Calculated properties

| formula | symmetry | method | theoretical density [g/cm^3] | mean distance to the closest neighbouring atom [angstrom] | length of lattice vector a [angstrom] | lattice constant c [angstrom] | mean Sn-site bond distance (CN = 4) [angstrom] |
|---|---|---|---|---|---|---|---|
| Sn5Si2C | P3m1 | r²SCAN | 5.243 | 2.414 | 4.172 | 13.91 | 2.664 |